surface reaction PF$_2$_ads → PF_ads + F_ads on single-crystal Co(0001)
functional: rev-vdW-DF2
remark: this method missed its lab check
activation barrier relative to the adsorbed reactant: 0.74 eV

amorphous SiO2 with 4.1 OH per nm², reaction W(CO)6 → W(CO)5* + CO, 1.45 nm² cell, gas at 10 Pa
functional: transition-state theory on ωB97M-V//r2SCAN+rVV10
remark: r2SCAN+rVV10 missed its lab check on sticking probabilities; one patch of a glass that a learned potential made; the slab has a lower form
log10(net TOF / s⁻¹) at 150 °C, without competing reactions: -6.3
log10(net TOF / s⁻¹) at 250 °C, without competing reactions: -5.2
log10(net TOF / s⁻¹) at 350 °C, without competing reactions: -4.4
log10(net TOF / s⁻¹) at 450 °C, without competing reactions: -3.9

fragmentation of adsorbed CHCCH into CHC and CH adspecies on Si-terminated CoSi$_2$(111)
functional: RPBE//rev-vdW-DF2
remark: not checked against measurements
energy of reaction with all species adsorbed separately: 1.02 eV

monoclinic InGaZnO$_4$ (No. 10), Al dopant on a Ga site paired with a Sn dopant on an In site, Ga and Zn ordered in rows, charge +1, on the In site with 6 O at 2.17 to 2.23 Å, atom: O with 1 Al at 1.94 Å, 1 Sn at 2.13 Å and 2 In at 2.27 Å, 1.9 Å from the defect
functional: r2SCAN ΔSCF
remark: such values missed their lab check
O 1s core-level shift relative to the same site in the perfect crystal: 0.55 eV
ΔE$_B$(O 1s) relative to the perfect-crystal O site average: 0.45 eV
initial-state contribution to the O 1s core-level shift relative to the same site in the perfect crystal: 0.46 eV
final-state contribution to the O 1s core-level shift relative to the same site in the perfect crystal: 0.09 eV

two-atom system of uncharged F and Se in free space, most stable electronic state found, plus sign indicates excess positive charge on the Se side
functional: scalar-relativistic r2SCAN
permanent dipole moment (PDM) at R = 1 Å: -2.93 D
permanent dipole moment (PDM) at R = 1.1 Å: -2.40 D
permanent dipole moment (PDM) at R = 1.2 Å: -1.80 D
permanent dipole moment (PDM) at R = 1.3 Å: -1.17 D
permanent dipole moment (PDM) at R = 1.4 Å: -0.56 D
permanent dipole moment (PDM) at R = 1.5 Å: 0.03 D

monoclinic ZrO$_2$, Re dopant on a Zr site, μ$_{tot}$(q = -3) = 0 μB, μ$_{tot}$(q = -4) = 1 μB, q = -3 in a metastable atomic configuration
functional: r²SCAN
remark: one charge is never the lowest (negative U); a lower electronic state was found; such values missed their lab check
Franck–Condon energy E$_{FC}$ in final charge state -3, from the ground-state geometry of initial charge state -4: 0.89 eV
Huang-Rhys parameter for charge state -3, from the relaxed geometry of charge state -4: 23
ħω_eff, charge state q = -3, along the -3/-4 configuration coordinate: 30 meV
Franck–Condon energy E$_{FC}$ in final charge state -4, from the ground-state geometry of initial charge state -3: 0.88 eV
Huang-Rhys parameter for charge state -4, from the relaxed geometry of charge state -3: 23
ħω_eff, charge state q = -4, along the -3/-4 configuration coordinate: 31 meV

tBuNH2 adsorbed on bare NiSi(010), in the setting Pnma, whose b is the shortest axis, molecular adsorbate, areal density 0.89 nm⁻²
functional: vdW-DF2
remark: not checked against measurements; the thin slab distorts; the surface is metastable, as it has a lower form
binding energy to the surface (negative if bound): -1.07 eV

the gas-phase ion-pair formation e⁻ + Mo(C4H6) → Mo⁻ + 1,3-C4H6⁺ + e⁻, ligand: butadiene
functional: ωB97M-V//ωB97X-D3(BJ)
remark: not checked against measurements; a ground state's spin is unsure
thermochemical onset at 0 K: 9.30 eV

charge-compensated Ni-doped tetragonal Hf$_{0.5}$Zr$_{0.5}$O$_2$ (P42/nmc) with Ni on 9.38% of cation sites and vacancies on 4.69% of O sites, zero external stress, random alloy modelled by one Zr$_{15}$Hf$_{14}$Ni$_3$O$_{61}$ SQS
functional: r2SCAN+rVV10
remark: this method missed its lab check; the tetragonal cell is distorted, and is tetragonal only on average
mean static dielectric constant at fixed strain: 31.0
smallest principal static relative permittivity, strain-clamped: 20.2
middle eigenvalue of the static dielectric tensor at fixed strain: 30.8
largest principal static relative permittivity ε^S: 41.8

gas-phase dissociative ionization e⁻ + allyl → C2H3 + CH2⁺ + 2 e⁻, parent molecule: allyl radical
functional: CCSD(T)//ωB97X-D3(BJ)
remark: not checked against measurements
thermochemical onset at 0 K: 15.59 eV

clean TiN(100) surface, (2,4-dimethylpentadienyl)(ethylcyclopentadienyl)ruthenium adsorbed on a full inhibitor layer of acetic acid (bound by AcOH → C2H3O2* + ½ H2; 5.6 per nm²), less one molecule per cell,, 1.78 nm² surface unit cell
functional: r2SCAN+rVV10
remark: not checked against measurements
adsorption energy for molecular (undissociated) adsorption, negative if favourable: -1.28 eV

surface reaction AlHBr$_2$_ads → AlHBr_ads + Br_ads on single-crystal Mo(110)
functional: harmonic transition-state theory on r2SCAN+rVV10//rev-vdW-DF2
remark: the same calculation in rev-vdW-DF2 missed its lab check on barriers; a bond is so stretched that an adsorbate may be little more than its pieces; the saddle is mainly another motion than the bond's breaking
log10 of the reverse rate constant in s⁻¹ at 300 °C, per site at unit coverages: 6.5